r2SCAN run on K3NaAg8S6 [Cm] finished: average distance d_avg from K to the 13 nearest atoms = 3.449 Å, average distance d_avg from Na to the 13 nearest atoms = 3.395 Å